{"formula": "SrMn2F6(10-11) surface", "sg": "P-31m, #162", "case": "7.0 Å thin film", "xc": "optB88-vdW", "net magnetization [μ_B/atom]": 1.1}